VASP (HSE06 single points, Freysoldt) run on threefold vacancy beside Ti in polar HfO2 at Δμ(O) = −4 eV (remark: Fermi level 2 eV below the conduction edge) finished: formation energy = 2.09 eV